First-principles data

trigonal ordered Al0.5In0.5P (P3m1, #156) by DFT-PBEsol => E_form -0.17 eV per atom